| Compound | Space group | Functional | Near-Fermi-level density of states (DOS, window half-width ≈ 0.4 eV) [states/eV per atom] | Spin polarization P close to the Fermi level [%] | G_VRH [GPa] | Young's modulus (Voigt–Reuss–Hill average) [GPa] | Elastic constant C11 [GPa] | Elastic constant C12 [GPa] |
|---|---|---|---|---|---|---|---|---|
| FePt4 | I4/m | DFT-r2SCAN | 0.950 | -30.10 | 76.79 | 208.7 | 339.2 | 193.2 |